| compound | system | functional | remark | energy of the +1/0 charge transition level above the valence-band maximum of silicon [eV] |
|---|---|---|---|---|
| a Si dangling bond (backed by two O and one Si) with P in place of the Si near the interface of SiO2 on Si(110) | 1.4 Å into the amorphous SiO2 from interface 1 | TASK | one site in one model; one charge is only metastable; the same calculation in HSE06 missed its lab check | -0.58 |